Computed values

HSE06 gives w-Al$_{0.75}$Sc$_{0.25}$N:In with In at 16.7% of cation sites (0 GPa, Al$_{28}$Sc$_{12}$In$_{8}$N$_{48}$ quasirandom supercell, single configuration) a static permittivity perpendicular to c (at fixed strain) of 9.38 and a static permittivity along c (at fixed strain) of 11.93.

r2SCAN gives the Si atom adsorbed on the Si-terminated C49-HfSi$_{2}$(021) surface (ideal bulk-truncated surface) (remark: not checked against measurements; another, rearranged cut of this plane is lower; this ideal face wouldn't be stable in equilibrium) a Vineyard attempt frequency (along [100]) of 13 THz and a magnitude of the saddle's imaginary frequency (along [100]) of 2.1 THz.

RPBE predicts that the point defect Fe$_{Ru}$ in RuAl (ruthenium aluminide) (Pm$\bar{3}$m, no. 221) has a local magnetic moment of the Fe defect atom along the cell's of 2.48 μB.

LAK on r²SCAN geometries gives a Ga atom (bonded to 4 O; 3.99 Å from the defect) at an O vacancy (charge 0; the missing O was bonded to 1 In, 1 Ga and 1 Zn; nearest metals Ga at 1.5 Å, In at 1.9 Å, Zn at 3.0 Å, Zn at 3.4 Å and Zn at 3.7 Å) in low-density amorphous InGaZnO$_{4}$ (5.24 g/cm³) (remark: such values missed their lab check; a learned potential made the glass; the sign means little, as η is near 1) a quadrupole coupling C_Q of ⁷¹Ga of -17.8 MHz.

transition-state theory on r²SCAN+rVV10 gives the reaction SiMe2(nOct)(NMe2) → C12H28NSi* + H* (by C-H scission; SiMe2(nOct)(NMe2) = (dimethylamino)dimethyl(octyl)silane) on clean Cu(111) surface (cell footprint 1.48 nm², gas pressure set to 10 Pa) (remark: this method missed its lab check on sticking probabilities; assumes that the H is carried off; crowded by its periodic images) a log10 of the net rate per site in s⁻¹, ignoring competing reactions (150 °C) of -0.2, a log10 of the net rate per site in s⁻¹, ignoring competing reactions (250 °C) of 2.1, a log10 of the net rate per site in s⁻¹, ignoring competing reactions (350 °C) of 1.9 and a log10 of the net rate per site in s⁻¹, ignoring competing reactions (450 °C) of 1.1.

r²SCAN+rVV10 predicts that the band of the O-H stretch of OH bonded to Si (one mode per cell) at the reacting site before the step O-H* + SiMe3(OEt) → O-SiMe3* + EtOH on amorphous SiO$_{2}$ with a surface OH density of 4.1 nm⁻² (1.5 nm² per periodic cell) (remark: one small patch, and a learned potential made the glass) has a mean length of the stretching bonds of 0.960 Å and a Cartesian force constant between the bond's two atoms (along the bond) of 50.4 eV/Å².

r2SCAN predicts that a Ga atom (bonded to 6 O; to 5 O without the defect; 3.86 Å from the defect) at interstitial H (charge -1; as H on metal; nearest metals Zn at 1.6 Å, Zn at 2.0 Å, Ga at 2.5 Å, In at 3.2 Å and In at 3.2 Å) in amorphous 4:2:3 indium-gallium-zinc oxide (remark: such values missed their lab check; a learned potential made the glass; usually not the lowest form at this charge) has a quadrupole coupling C_Q of ⁷¹Ga of 20.2 MHz and a field-gradient asymmetry η of 0.06.

r²SCAN+rVV10//rev-vdW-DF2 predicts that Al(C2H5)3 adsorbed on Al-terminated θ-CuAl2(001) precovered with 15.7 Al per nm² (slab cell with a surface area of 1.46 nm²) (remark: the same calculation in rev-vdW-DF2 missed its lab check on clean surfaces) has an adsorption energy (negative if bound) of -1.32 eV and a change in adsorption energy from the clean surface (positive if weaker) of 0.02 eV.

r2SCAN predicts that a Ga atom (bonded to 5 O; 3.78 Å from the defect) at interstitial H (charge -1; as H on metal; nearest metals Ga at 1.6 Å, Ga at 2.4 Å, Zn at 2.4 Å, Ga at 2.8 Å and Zn at 2.9 Å) in amorphous In-Ga-Zn oxide (In:Ga:Zn = 1:3:2) (remark: such values missed their lab check; a learned potential made the glass; usually not the lowest form at this charge; includes a lasting rearrangement of the glass) has a quadrupole coupling C_Q of ⁷¹Ga of 25.5 MHz and a field-gradient asymmetry η of 0.20.

CCSD(T)//ωB97X-D3(BJ) predicts that the gas-phase dissociative electron attachment e⁻ + GaH(PH3) → Ga(PH3)⁻ + H (remark: not checked against measurements) has a thermochemical threshold energy at 0 K of 2.50 eV.

PBEsol predicts that the band of the Si-H stretch of SiH bonded to Si (one mode per cell) at the reacting site after the step SiH2Cl* → SiH* + HCl(g) (at two bonded surface atoms (Si-SiH2Cl and Si-H)) on otherwise H-passivated (110) surface of Si (1.3 nm² per periodic cell) (remark: not checked against measurements; the product may have lower forms; rough, from few k-points) has an infrared intensity (per cell, summed over both in-plane directions) of 240 km/mol.

ωB97X-D3(BJ) gives the transition state of the gas-phase protolysis Mo(CH2CHCH2)Cp(CO)2 + HCl → MoCpCl(CO)2 + CH3CHCH2 (S = 0 pathway, step 1 of 2) a Mo-C distance (bond that the reaction breaks) of 2.17 Å, a Mo-C Mayer bond order (bond that the reaction breaks) of 1.73, a H-Cl distance (bond that the reaction breaks) of 1.86 Å, a H-Cl Mayer bond order (bond that the reaction breaks) of 0.36, a Mo-Cl distance (bond that the reaction forms) of 3.59 Å and a Mo-Cl Mayer bond order (bond that the reaction forms) of 0.14.

r²SCAN on HSE06 geometries gives the point defect H$_{i}$ in Si$_{2}$N$_{2}$O (disilicon dinitride oxide) (Cmc2$_{1}$, no. 36) (charge 0, spin 1/2, about Cs symmetry, nucleus: O with 2 Si at 1.62 Å, 2.44 Å from the atom with the most spin) (remark: this charge is never the stable one; in a test radical the isotropic part was over 25% off the all-electron value) an isotropic ¹⁷O hyperfine coupling a of -18.8 MHz and an axial ¹⁷O hyperfine coupling b (A∥ = a + 2b) of -4.07 MHz.

ωB97M-V//ωB97X-D3(BJ) gives the gas-phase dissociative electron attachment e⁻ + Ru(allyl)(CO)3 → Ru(CO)3⁻ + allyl (remark: not checked against measurements; far from the other functionals) a thermochemical threshold energy at 0 K of 1.11 eV.

r2SCAN gives a free-standing wire, 0.61 nm across and running along [110], of ZrN (zirconium nitride) (Fm$\bar{3}$m, no. 225) (8 atoms per unit cell, composition Zr$_{4}$N$_{4}$) (remark: magnetic here, unlike the bulk, perhaps spuriously) a density of states at the Fermi level of 0.239 states/(eV atom).

r²SCAN+rVV10 gives an isolated slab with 4 metal-atom layers built from bulk ferroelectric Pca21 HfO$_{2}$ in the (111) orientation (c as the polar axis, 1×2 slab, 1 O²⁻ removed from the negative side and placed on the positive side in each 90 Å² cell) (remark: not checked against measurements) a change from the bulk in the spacing between cation layers 1 and 2 (counted from the polarization's positive face) of -0.6 %, a change from the bulk in the spacing between cation layers 2 and 3 (counted from the polarization's positive face) of -0.1 % and a change from the bulk in the spacing between cation layers 3 and 4 (counted from the polarization's positive face) of -0.1 %.

ωB97X-D3(BJ) predicts that a gas-phase VOCl$_{3}$ + BH$_{3}$ → VH(BH$_{2}$O)Cl$_{3}$ addition intermediate (S = 0, new bonds formed and old bonds not yet broken) has a B-H distance (bond that the reaction breaks) of 1.29 Å, a B-H Mayer bond order (bond that the reaction breaks) of 0.56, a V-H distance (bond that the reaction forms) of 1.87 Å, a V-H Mayer bond order (bond that the reaction forms) of 0.38, a B-O distance (bond that the reaction forms) of 1.55 Å and a B-O Mayer bond order (bond that the reaction forms) of 0.65.

ωB97M-V//ωB97X-D3(BJ) predicts that gaseous VO(NH2)3 (name: triamidooxovanadium) (remark: not checked against measurements; unsure, as CCSD(T) disagrees) has a vertical electron affinity of 0.17 eV, an adiabatic electron affinity of 1.23 eV and an anion vertical detachment energy of 2.08 eV.

HSE06 on r²SCAN+rVV10 geometries predicts that an AbA BcB-stacked MoS$_{2}$ bilayer at 0° twist (strain: -2% biaxial, stacking order: bottom → top, anions: uppercase) (remark: not checked against measurements) has a valence band maximum relative to the vacuum above (at Γ) of -6.142 eV, a share of the valence band maximum on layer 1 from the bottom of 48 %, a share of the valence band maximum on layer 2 from the bottom of 52 %, a conduction band minimum relative to the vacuum above (at 0.53 of the way from Γ to K) of -4.055 eV, a share of the conduction band minimum on layer 1 from the bottom of 57 % and a share of the conduction band minimum on layer 2 from the bottom of 43 %.

r2SCAN gives an O atom (bonded to 1 In, 1 Ga and 2 Zn; 3.71 Å from the defect) at an O vacancy (charge 0; the missing O was bonded to 2 In and 2 Zn; nearest metals In at 1.6 Å, Zn at 1.8 Å, Zn at 2.1 Å, In at 2.3 Å and Ga at 3.7 Å) in amorphous 5:1:6 indium-gallium-zinc oxide (remark: not checked against measurements; a learned potential made the glass; with the core hole its sign may differ) an initial-state O 1s binding-energy shift (relative to its element's mean in the defect-free film) of 0.31 eV and an initial-state O 1s binding-energy shift (relative to the same atom without the defect) of 0.00 eV.

r2SCAN gives the point defect Sn$_{Hf}$ in HfSiO$_{4}$ (hafnium silicate) (I4$_{1}$/amd, no. 141) a distance from the Sn atom to its nearest neighbour, O (charge -2) of 2.29 Å and a displacement of the Sn atom from the lattice site (charge -2) of 0.00 Å.

LDA predicts that monoclinic (P21/c) ZrO2 with Yb on 12.5% of the cation sites and compensating vacancies on 3.12% of the O sites (stress-free, one quasi-random Zr28Yb4O62 cell) (remark: not checked against measurements) has a mean optical permittivity of 5.11.

r²SCAN with semicore states gives an O atom (bonded to 1 Ga and 2 Zn at 1.81 to 2.05 Å) in amorphous 1:1:2 indium-gallium-zinc oxide (undefected host, quenched structure no. 3) (remark: such values missed their lab check; a learned potential made the glass) a quadrupole coupling C_Q of ¹⁷O of -3.36 MHz.

r2SCAN predicts that an O atom (bonded to 3 In and 1 Ga at 1.94 to 2.34 Å) in amorphous In-Ga oxide (In:Ga = 2:1) (defect-free, quenched sample 1) (remark: such values missed their lab check; a learned potential made the glass) has a quadrupole coupling C_Q of ¹⁷O of 2.55 MHz and a field-gradient asymmetry η of 0.31.